Computed values

r2SCAN meta-GGA predicts that amorphous Ga_1Sn_1O_x (remark: a learned potential made the glass) has a mean Sn–O bond length, d(Sn–O) of 2.081 Å.